rock-salt SrSe (Fm-3m) was studied in DFT-PBEsol, where its computed lowest direct bandgap equals 2.619 eV. In the lab, SrSe (Fm-3m) shows a smallest direct gap of 4.47 eV (NaCl type, single crystal, 2 K, direct gap at X point).